When AgPd(BF4)F2 in P1, no. 1 is calculated with DFT-r2SCAN, the Bader volume averaged over Ag sites is 20.3 Å^3, the Bader volume averaged over Pd sites is 19.5 Å^3, the Bader volume averaged over B sites is 1.0 Å^3 and the Bader volume averaged over F sites is 14.0 Å^3.
When AgZn2WO6 in P1, no. 1 is calculated with DFT-r2SCAN, the Ag-site V_zz is -3.07 ×10²¹ V/m², the EFG asymmetry parameter η at the Ag site is 0.25, the W-site V_zz is -38.8 ×10²¹ V/m² and the EFG asymmetry parameter η at the W site is 0.03.
We ran DFT-r2SCAN on MnRh3Ga4 in P4/mmm, no. 123 and found that its Bader volume averaged over Mn sites is 12.8 Å^3, its Bader volume averaged over Rh sites is 16.3 Å^3 and its Bader volume averaged over Ga sites is 11.9 Å^3.
When YNi3B2 in P6/mmm, no. 191 is calculated with DFT-r2SCAN, the free-carrier plasma energy without interband screening is 5.26 eV, the lowest bare plasma energy over all polarisations is 4.48 eV, the energy of the lowest plasmon mode is 13.54 eV, the Q_LSP (−ε′/ε″) at 633 nm is 0.36, the solar absorptance α_s (opaque) is 42 % and the visible light transmission (VLT) through a 10 nm film is 38 %.
When Mn3Co2RuAs3 in Amm2, no. 38 is calculated with DFT-r2SCAN, the magnetic moment is 1.40 Bohr magnetons per atom.
We ran r2SCAN+rVV10 on Tl2YScS4 in P2/m, no. 10 and found that its heat of formation is -1.66 eV per atom.
We ran DFT-r2SCAN on TiPt6Cu3 in P21/m, no. 11 and found that its density of states at the Fermi level is 0.53 per eV per atom.
We ran DFT-r2SCAN on Li3MnSc2S6 in C2/m, no. 12 and found that its site-resolved magnetic moment (Mn) is 3.72 μ_B.